Simulation summary

| formula | space group | case | method | boron–oxygen bond distance in the defect center [angstrom] | mean separation of the defect's oxygen atom from 2 neighbouring silicon atoms [angstrom] |
|---|---|---|---|---|---|
| orthorhombic disilicon dinitride oxide | Cmc2₁ | nearest-neighbor O_N–B_Si pair, charge state 0, C1 symmetry | RPBE at r2SCAN's lattice | 1.395 | 1.658 |